Computed values

Crystal; Method; Defect formation energy relative to the atom in c-Si [eV]
Ge migration along the O-Si⁴⁺-O path at the Si(110)/SiO2 interface (model D, around site 16, Si-O-Si angles 129° and 152°); HSE06 (VASP, on relaxed structures, arrangements: 3); 3.68
Si migration along O-Si⁴⁺-O at the Si(001)/SiO2 interface (model A, around site 1, Si-O-Si angles 118° and 132°); HSE06 (VASP, on relaxed structures, arrangements: 3); 4.81
interfacial B hopping in -1.2%-strained Si(001)/SiO2 (model A, path Si⁰-Si¹⁺-O, entry 29: r(Si-Si) = 2.37 Å, θ(Si-O-Si) = 141°); r2SCAN (VASP, relaxed, arrangements: 3, force limit: 0.01); 2.81